Formula, Space group, Case, Method, Remark, Result
antiperovskite Co3ZnN, -, -, WC, -, net spin moment 0.59 μ_B/atom
tetragonal ordered Sn0.5Si0.5O2, #109, -, GGA-PBEsol, -, calculated minimum direct band gap 2.355 eV
Pd8GeSi7, Cm, -, r²SCAN, doubtful: it includes the strain energy of another functional's geometry, formation energy per atom -0.50 eV atom⁻¹
trigonal ordered In0.75Ga0.25Se0.5S0.5, #156, under biaxial strain of -3% in the (0001) plane, PBE+D3(BJ), -, volume per atom 25.5 Å^3/atom